Simulation summary

compound & system & theory & remark & result \\
\hline
aqueous-phase scission of the hafnium–oxygen bond in HfF3-OHf(OH)3 (a molecular model for HfO2) by the OH⁻ ion & 3 further explicit waters, etchant at 1 mol/L, hydrolysis & PBE0-D3(BJ)/SMD//B3LYP-D4 & this method missed its lab check; the metal has fewer neighbors than in many solids, so may react far more easily than its film; the metal may hold too few waters; ωB97M-V's barriers on metals are below measured ones; forms with a further bridge, which can be much lower, were left out & ΔG‡ at 25 °C (maximum rise in G from the reactants or any prior minimum) 62.1 kJ mol⁻¹; log10 k (Eyring, per bond, k in s⁻¹, 25 °C, 1 M etchant) 1.9 \\
wet-etch step in which H3PO4 in water breaks the Sc-N bond of the ScN cluster model ScCl2(H2O)-NHSc(OH)2(H2O) & 3 further explicit waters, etchant at 1 mol/L, an alternative to the lowest path found, a path on which the metal first binds the new group & r2SCAN-D4/SMD//B3LYP-D4 & this method missed its lab check; the metal has fewer neighbors than in many solids, so may react far more easily than its film; the metal may hold too few waters; ωB97M-V's barriers on metals are below measured ones; forms with a further bridge, which can be much lower, were left out & ΔG‡ at 25 °C (maximum rise in G from the reactants or any prior minimum) 69.1 kJ mol⁻¹ \\
Si–Si bond scission in SiF3-SiH3 (Si cluster model) by aqueous F⁻ in the presence of NH4⁺ & 3 further explicit waters, etchant at 1 mol/L, its parts already together, associative path & LC-ωPBE-D3(BJ)/SMD//B3LYP-D4 & this method missed its lab check & ΔG‡ at 25 °C (maximum rise in G from the reactants or any prior minimum) 99.0 kJ mol⁻¹; common logarithm of the transition-state theory (TST) rate per bond per second with 1 molar pre-associated etchant at 25 °C -4.5 \\
Si–O scission in Si(OH)3-OH by HF2⁻(aq) & 4 further explicit waters, etchant at 1 mol/L, associative path & PBE0-D3(BJ)/SMD//B3LYP-D4 & this method missed its lab check & ΔG‡ at 25 °C (maximum rise in G from the reactants or any prior minimum) 51.3 kJ mol⁻¹; log10 k (Eyring, per bond, k in s⁻¹, 25 °C, 1 M etchant) 3.8 \\
aqueous-phase scission of the indium–nitrogen bond in In(OH)2(H2O)-NHIn(OH)2(H2O) (a molecular model for InN) by the HF2⁻ ion & 3 further explicit waters, etchant at 1 mol/L, an alternative to the lowest path found, a path on which the metal first binds the new group & ωB97M-V/SMD//B3LYP-D4 & this method missed its lab check; the metal has fewer neighbors than in many solids, so may react far more easily than its film; the metal may hold too few waters; ωB97M-V's barriers on metals are below measured ones; forms with a further bridge, which can be much lower, were left out & ΔG‡ at 25 °C (maximum rise in G from the reactants or any prior minimum) 65.2 kJ mol⁻¹ \\
aqueous-phase, H2PO4⁻-mediated Si–N hydrolysis of the SiN_x cluster model Si(OH)3-NH2 & 3 further explicit waters, etchant at 1 mol/L, an alternative to the lowest path found, associative path & r2SCAN-D4/SMD//B3LYP-D4 & this method missed its lab check; ωB97M-V's Si-N barriers are far below those from measured etch rates & ΔG‡ at 25 °C (maximum rise in G from the reactants or any prior minimum) 21.1 kJ mol⁻¹ \\
Si-Si bond cleavage in SiH(SiH3)2-SiH3 (a cluster model of silicon) by HF in aqueous solution & 4 further explicit waters, etchant at 1 mol/L, associative path & LC-ωPBE-D3(BJ)/SMD//B3LYP-D4 & this method missed its lab check & ΔG‡ at 25 °C (maximum rise in G from the reactants or any prior minimum) 134.5 kJ mol⁻¹; log10 k (Eyring, per bond, k in s⁻¹, 25 °C, 1 M etchant) -10.8 \\
wet-etch step in which HF in water breaks the Zn-Te bond of the ZnTe cluster model Zn(OH)(H2O)2-TeH & 3 further explicit waters, etchant at 1 mol/L, a path on which the metal first binds the new group & ωB97M-V/C-PCM//B3LYP-D4 & this method missed its lab check; a structure keeps a stray imaginary mode; the metal has fewer neighbors than in many solids, so may react far more easily than its film; the metal may hold too few waters; ωB97M-V's barriers on metals are below measured ones & ΔG‡ at 25 °C (maximum rise in G from the reactants or any prior minimum) 49.7 kJ mol⁻¹; log10 k (Eyring, per bond, k in s⁻¹, 25 °C, 1 M etchant) 4.1 \\
aqueous cleavage of the Hf-N bond of Hf(NH2)3-NHHf(NH2)3 (a cluster model of a nitrogen-rich nitride of Hf) by OH⁻ & 3 further explicit waters, etchant at 1 mol/L, hydrolysis & LC-ωPBE-D3(BJ)/SMD//B3LYP-D4 & this method missed its lab check; the metal has fewer neighbors than in many solids, so may react far more easily than its film; the metal may hold too few waters; ωB97M-V's barriers on metals are below measured ones; forms with a further bridge, which can be much lower, were left out & ΔG‡ at 25 °C (maximum rise in G from the reactants or any prior minimum) 55.5 kJ mol⁻¹; log10 k (Eyring, per bond, k in s⁻¹, 25 °C, 1 M etchant) 3.1 \\
oxidation of the Si–Ge bond in the SiGe cluster model Si(OH)3-Ge(SiH3)3 by HO2⁻ in water & 3 further explicit waters, etchant at 1 mol/L, multistep oxidation & r2SCAN-D4/SMD//B3LYP-D4 & this method missed its lab check; another path, with a much lower barrier, may be taken instead; ωB97M-V's barriers for Ge and SiGe are far above those from measured etch rates & ΔG‡ at 25 °C (maximum rise in G from the reactants or any prior minimum) 26.7 kJ mol⁻¹; log10 k (Eyring, per bond, k in s⁻¹, 25 °C, 1 M etchant) 8.1 \\
aqueous cleavage of the Si-Br bond of Si(SiH3)3-Br (a cluster model of silicon after a halogen's etch) by HO2⁻ (keeping its O-O bond) & 3 further explicit waters, etchant at 1 mol/L, an alternative to the lowest path found, associative path & PBE0-D3(BJ)/SMD//B3LYP-D4 & this method missed its lab check; rough, as a constrained structure stands in for a saddle & ΔG‡ at 25 °C (maximum rise in G from the reactants or any prior minimum) 27.7 kJ mol⁻¹ \\